Calculated properties

1. ordered GaAl<sub>0.5</sub>In<sub>0.5</sub>O<sub>3</sub> (space group #146): SevenNet-l3i5 (machine-learned potential) E<sub>form</sub> -2.0 eV/atom
2. mohite (Cu<sub>2</sub>SnS<sub>3</sub>), (010) surface plane, film thickness 17.1 Å: PBE EA 4.9 eV
3. ordered Hf<sub>0.5</sub>Zr<sub>0.25</sub>Ti<sub>0.25</sub>S<sub>2</sub> (space group #10), two-dimensional crystal, 3-layer-thick film: vdW-DF-C09 hole effective mass (harmonic mean over directions) 0.225 m_0
4. strontium lead titanium oxide (SrPbTi<sub>2</sub>O<sub>6</sub>) (space group #121): PBE computed band-gap energy 1.9 eV; vs observed: Pb0.5Sr0.5TiO3 (alloy): optical gap = 3.55 eV (film)
5. breithauptite (NiSb) (space group #194): PBEsol a-axis lattice constant 3.914 Å, unit cell dimension c 5.078 Å; vs observed: a = 3.942, c = 5.155 Å (breithauptite, niccolite type, 298 K, X-ray diffraction)
6. ordered Hf<sub>0.5</sub>Ti<sub>0.5</sub>GeO<sub>4</sub> (space group #119): SevenNet-l3i5 (machine-learned potential) volume 11 A^3/atom
7. P, point defect Sb<sub>P</sub> in a sheet, 12.5% Sb-doped: LDA (remark: doubtful) ionization potential (IP) 6.1 eV
8. W2Mo2Se3STe4, sheet: PBE computed band-gap energy 1.3 eV